the reaction Ru(PhEt)(chd)* → Ru(PhEt)* + chd* on Ru(0001), PhEt: ethylbenzene, chd: 1,3-cyclohexadiene / harmonic transition-state theory on RPBE//rev-vdW-DF2 (remark: the path may rise further; only an estimate, as no saddle converged) / log10 of the reverse rate constant in s⁻¹ at 300 °C, per site at unit coverages: -17.6 / log10 of the reactive sticking coefficient at 300 °C: -22.4
the reaction Si2H6* → SiH3SiH2* + H* on Si-terminated C54-TiSi2(111) precovered with 8.8 Si per nm², 1.36 nm² cell / harmonic transition-state theory on RPBE//rev-vdW-DF2 / log10 of the reverse rate constant in s⁻¹ at 300 °C, per site at unit coverages: 0.0 / log10 of the reactive sticking coefficient at 300 °C: -13.3
surface reaction SiH2OCH(CH2N(CH3)2)(CH3)(ads) → SiHOCH(CH2N(CH3)2)(CH3)(ads) + H(ads) on Ni(111) / harmonic transition-state theory on r2SCAN+rVV10//rev-vdW-DF2 (remark: the same calculation in rev-vdW-DF2 missed its lab check on barriers) / log10 of the reverse rate constant in s⁻¹ at 300 °C, per site at unit coverages: 10.3
BBB* -> B2* + B* on PtSi(011) with Si termination, in the b < a < c setting / harmonic transition-state theory on rev-vdW-DF2 (remark: this method missed its lab check on barriers; the surface itself rearranges; a lower minimum than the products' lies just after the saddle) / log10 of the reverse rate constant in s⁻¹ at 300 °C, per site at unit coverages: 11.6
reaction Nb(N(CH3)2)* + H* → Nb* + HN(CH3)2* on Si-terminated NbSi2(10-12) / harmonic transition-state theory on RPBE//rev-vdW-DF2 (remark: the surface itself rearranges) / log10 of the reverse rate constant in s⁻¹ at 300 °C, per site at unit coverages: 5.5
Mo(NH)(OH)Cl2* dissociation to Mo(OH)Cl2* + NH* on β-Mo2N(001) (Mo/N termination) / harmonic transition-state theory on rev-vdW-DF2 (remark: this method missed its lab check on barriers) / log10 of the reverse rate constant in s⁻¹ at 300 °C, per site at unit coverages: 3.8
the reaction Ti(CH3CH(CH3)O)* → Ti(CH3C(CH3)O)* + H* on Al-terminated Al3Ti(110) / harmonic transition-state theory on r2SCAN+rVV10//rev-vdW-DF2 (remark: the same calculation in rev-vdW-DF2 missed its lab check on barriers; may include the slab's own magnetism; the barrier may be too low, as DFT didn't follow the whole path) / log10 of the reverse rate constant in s⁻¹ at 300 °C, per site at unit coverages: 9.5
the reaction MoOBr3* → MoOBr2* + Br* on Mo(110) precovered with 8.9 C per nm², 1.12 nm² cell / harmonic transition-state theory on rev-vdW-DF2 (remark: this method missed its lab check on clean surfaces' barriers; the surface itself rearranges; the layer rearranges into a higher form than its reference, and a lower one may exist; an adsorbed state may be short-lived; the layer rearranges into a lower form than its reference; the layer has a lower arrangement that the search missed; may include a further rebuilding of the surface) / log10 of the reverse rate constant in s⁻¹ at 300 °C, per site at unit coverages: 2.3
the reaction SiF2I2* → SiF2I* + I* on Ru/Si-terminated CsCl-type RuSi(110) / harmonic transition-state theory on RPBE//rev-vdW-DF2 (remark: it probably has a faster way to split) / log10 of the reverse rate constant in s⁻¹ at 300 °C, per site at unit coverages: -4.1 / log10 of the reactive sticking coefficient at 300 °C: -8.7
dissociation of adsorbed CuH into adsorbed Cu and H on Al-terminated θ-CuAl2(001) / harmonic transition-state theory on optB88-vdW//rev-vdW-DF2 (remark: the same calculation in rev-vdW-DF2 missed its lab check on barriers; the surface itself rearranges; a lower minimum than the products' lies just after the saddle) / log10 of the reverse rate constant in s⁻¹ at 300 °C, per site at unit coverages: 11.7
reaction IrF2* + H* → IrF* + HF* on Ir(211) precovered with 3.7 N per nm², surface cell area 1.09 nm² / harmonic transition-state theory on RPBE//rev-vdW-DF2 / log10 of the reverse rate constant in s⁻¹ at 300 °C, per site at unit coverages: 6.2
the reaction Al(CH3CH(CH2)CH3)* + H* → Al* + CH3CH(CH3)CH3* on Al-terminated Al3Ta(110) / harmonic transition-state theory on RPBE//rev-vdW-DF2 / log10 of the reverse rate constant in s⁻¹ at 300 °C, per site at unit coverages: -5.8